## orthorhombic Sc2NiAs [Amm2, no. 38]
r²SCAN, harmonic results
Ni-sublattice mean force constant at the r2SCAN level: 78 N/m